Compound; Method; Remark; Harmonic free energy of adsorption at 10 Pa and 200 °C [eV]; Harmonic free energy of adsorption at 10 Pa and 300 °C [eV]; Harmonic free energy of adsorption at 10 Pa and 400 °C [eV]
SiHF3 adsorbed on the Rh (111) facet; rev-vdW-DF2; "this method missed its lab check on binding energies; some starts fell apart, so it may be short-lived"; 0.88; 1.09; 1.30
CH3C(O)CHCCH2 adsorbate on IrSi(011) with Si termination, indexed with axes b < a < c; RPBE//rev-vdW-DF2; the same calculation in rev-vdW-DF2 missed its lab check on binding energies; 0.05; 0.37; 0.69
cyclo[CH2CH2CH2CHCH]* on Si-terminated tetragonal MoSi2(112); optB88-vdW//rev-vdW-DF2; the same calculation in rev-vdW-DF2 missed its lab check on binding energies; 0.02; 0.30; 0.58
NbCl5 adsorbed on the Si-terminated NbSi2(10-12) surface; RPBE//rev-vdW-DF2; the same calculation in rev-vdW-DF2 missed its lab check on binding energies; 0.61; 0.90; 1.18